First-principles data

Q: What does LDA give for the point defect Zn_Ga in cubic InGa in Pm-3m (1-in-16 replacement) (remark: doubtful: it includes the strain energy of another functional's geometry)?
A: The substitution energy is 0.11 eV.